Computed values

[r²SCAN+rVV10 with HSE06 band edges] chalcopyrite CuInTe2, vanadium incorporated on the Cu sublattice: no. of unpaired electrons for defect charge +2 = 2, no. of unpaired electrons for defect charge +1 = 3, no. of unpaired electrons for defect charge 0 = 4